Computed values

With LAK, we obtain for the niobium tungsten oxide NbWO₅ (space group Amm2, #38) (remark: doubtful: it includes the strain energy of another functional's geometry) a formation enthalpy of -2.61 eV atom⁻¹. Calculations on the zinc lead tin oxide ZnPb₂SnO₅ (space group P3m1, #156) with rev-vdW-DF2 yield a formation enthalpy of -1.24 eV atom⁻¹. Calculations on the Ru-Ag compound Ru₃Ag (space group Immm, #71) with r2SCAN+rVV10 (remark: doubtful: it includes the strain energy of another functional's geometry) yield a formation enthalpy of 0.60 eV atom⁻¹. Calculations on the yttrium scandium gallium nitride YScGa₂N₄ (space group R3̄m, #166) with DFT (PBEsol) yield a formation enthalpy of -0.99 eV atom⁻¹. Calculations on Ba3Co2O5 (space group Immm) with PBE+U yield a formation enthalpy of -2.24 eV atom⁻¹. With MACE-MPA-0 (machine-learned potential), we obtain for Sc₂Al₃BN₆ (space group P3m1, #156) a formation enthalpy of -1.22 eV atom⁻¹. With DFT (PBEsol), we obtain for MoVC2 (space group P-3m1) a formation enthalpy of -0.14 eV atom⁻¹. With DFT (PBE), we obtain for the barium strontium titanium sulfide BaSrTi₂S₆ (space group P4/mmm, #123) a formation enthalpy of -1.56 eV atom⁻¹.